First-principles data

1. K3BP2 (R-3m): HSE06 calculated direct band gap 2.82 eV
2. CdAsO2F (P4/nmm, tetragonal): r²SCAN calculated direct band gap 1.06 eV
3. Ba3BiO3Br3 (R3m, rhombohedral): HSEsol calculated direct band gap 5.28 eV, ρ_calc 5.44 g cm⁻³
4. Cs2AgBi (Cmme, orthorhombic): HSEsol calculated direct band gap 1.35 eV, ρ_calc 5.52 g cm⁻³, ΔE vs. competing phases 52 meV atom⁻¹
5. XeO3 (xenon trioxide) (Pnma, orthorhombic): r²SCAN+D4 calculated direct band gap 3.55 eV
6. LaBN2 (R-3c, rhombohedral): r²SCANh calculated direct band gap 3.08 eV, ρ_calc 5.68 g cm⁻³, ΔE vs. competing phases 16 meV atom⁻¹
7. LiBeBN2 (I-4m2, tetragonal): r²SCAN calculated direct band gap 4.36 eV
8. AgAuI2 (P-42m, tetragonal): HSE06 calculated direct band gap 2.72 eV
9. Cs3AuO2 (P42/mnm, tetragonal): HSE06 calculated direct band gap 3.23 eV
10. Cs3Sb2Br9 (cesium antimony bromide) (P-3m1, trigonal): HSE06 calculated direct band gap 2.38 eV [experiment: optical gap 2.3 eV (trigonal)]
11. RbH2AsO4 (Fdd2, orthorhombic): HSE06 calculated direct band gap 6.05 eV
12. RbAgCdTe2 (I-4m2): HSE06 calculated direct band gap 1.73 eV